Computed values

According to HSE06, TaVMo [Imma] has a density of states within about 0.4 eV of the Fermi level of 0.370 states/eV per atom.

At the HSE06 level, Pt2CuZn [P4/mmm] shows a density of states within about 0.4 eV of the Fermi level of 0.292 states/eV per atom.

At the HISS level, indium on the silicon site (site 1 of 2) in alpha-strontium metasilicate [C2/c] (1 in 6) (remark: doubtful: the k-mesh, or the interpolation on it, may be too coarse) shows a calculated gap between filled and empty levels of 0.455 eV.

At the HSE06 level, Ge substituting for Si (9-fold site) in ZrTaIr2Si2 [P21/m] (1 in 8) shows a substitution energy of 0.9 eV.

At the PBEsol level, V5CrPd2 [P-4m2] shows a density of states within about 0.4 eV of the Fermi level of 1.316 states/eV per atom, a spin polarisation near the Fermi level of -3.42 %, a shear modulus (Hill average) of 85.10 GPa, a Young's modulus (Hill average) of 223.8 GPa, a highest zone-centre vibration of the computed cell of 281.0 cm⁻¹ and a largest spin moment on one atom of 1.154 μB.

According to r²SCAN, YSc2N3 [Cmcm] has a lattice constant a of 11.45 Å, a lattice constant b of 6.577 Å and a lattice constant c of 4.665 Å.

At the HSE12s level, a (10-11)-oriented surface of Sc4S [R-3m] (11.7 Å film) shows a density of states within about 0.2 eV of the Fermi level of 0.698 states/eV per atom.

At the LDA level, Ge2BiSbTe6 [Cm] shows a density of states within about 0.4 eV of the Fermi level of 0.366 states/eV per atom.

At the N12 level, a sheet of Ta2W2MoS10 [Cm] (2 layers) shows a density of states within about 0.2 eV of the Fermi level of 0.259 states/eV per atom.

According to PET-OMAD-S (machine-learned potential), a (10-11)-oriented surface of La6Al7 [R-3m] (14.9 Å film) has a surface energy of 0.9 J/m2.

According to PBEsol, a (010)-oriented surface of Au2GaTe3 [Cc] (19.7 Å film) has a work function of 5.0 eV.

At the mBEEF level, a (010)-oriented surface of Pb3SeTe2 [C2/c] (6.7 Å film) (remark: doubtful: the gap is so narrow that the bands may be crossed or inverted) shows a calculated smallest direct gap of 0.316 eV.